Computed values

We ran r²SCAN on tetragonal CsO2 and found that its ΔEf is -0.93 eV per atom. As measured, it has a formation enthalpy of -286.2 kJ/mol (single crystal, 298 K).
We ran HSE06 on BaCdGa4O8 (Imm2) and found that its ΔEf is -2.00 eV per atom.